First-principles data

formula  space group  system  method  remark  result  measured
orthorhombic WVHfSi6  No. 42  -  r2SCAN  -  λ_e-ph 0.325; electron MFP at 300 K 9.552 nm  -
hexagonal NbBe2  No. 191  -  HISS  -  calculated energy gap 0.0 eV  NbBe2 (cubic, Fd-3m): band gap = 0 eV (a metal, no gap)
antifluorite Mg2C  -  +3% equibiaxial strain in (001)  r2SCAN  without LO-TO splitting  ω_max(Γ) 384 cm-1  -
tetragonal NiCuRh4La2B2  No. 139  -  v2-sregTM  -  DOS within ~0.2 eV of E_F 0.475 states/eV per atom  -
triclinic In2TlRbSe2  No. 2  -  r2SCAN  -  atomic volume 32 Å³ per atom  -
monoclinic C3IN  No. 11  -  PET-OMAD-S+D3(BJ) (machine-learned potential)  without LO-TO splitting  ω_max(Γ) 2255 cm-1  -
orthorhombic ordered BaSe0.25Te0.75  No. 65  -  LDA  -  mean high-frequency relative permittivity 5.964; static refractive index n(0) averaged over directions 2.442  -
rhombohedral LaSeF  No. 166  -  PBEsol  -  elastic constant C13 34.97 GPa; elastic constant C33 118.4 GPa; elastic constant C44 8.03 GPa; Poisson's ratio (Voigt–Reuss–Hill average) 0.361; v_L (polycrystal) 3.959 km s⁻¹; v_t (polycrystal) 1.847 km s⁻¹  -
Ga2Al2P3Sb  C2  at 1.5 GPa  GFN1-xTB (tight binding)  without LO-TO splitting  ω_max(Γ) 422 cm-1  -
Au2AgInSb  P3m1  -  PET-OMat-S (machine-learned potential)  without LO-TO splitting  ω_max(Γ) 116 cm-1  -
TiNbWAl  P4mm  -  revTPSS  -  ΔE_f -0.2 eV per atom  -
D03 AlCu3  -  uniaxial strain ∥ [001]: +2%  PBEsol  without LO-TO splitting  ω_max(Γ) 299 cm-1  -